Simulation summary

Sc3HfZr4N8 (R-3m) by DFT-r2SCAN (remark: metallic, and in good metals electrons carry most of the heat) -> ratio of bulk modulus to shear modulus 1.39, vl 8.29 km s⁻¹, vt 5.02 km s⁻¹, mean sound velocity vm 5.55 km s⁻¹, Debye temp. 727 K, minimum lattice thermal conductivity 2.0 W m⁻¹ K⁻¹
C12H9I2N3Pb (Cc) by r2SCAN+rVV10 -> dNN(N–H) 1.01 Å, dNN(C–H) 1.08 Å, dNN(C–N) 1.32 Å, C–C nearest-neighbor distance 1.37 Å, dNN(Pb–N) 2.51 Å, dNN(H–I) 2.78 Å
ordered BaSn1.5Ge0.5 (Pmm2, orthorhombic) by DFT-r2SCAN -> interband ε2 averaged over 800–2500 nm 25
Re2MnAc3N8 (P-3m1, trigonal) by DFT-r2SCAN -> Mn local moment 3.83 μB, Re local moment -0.06 μB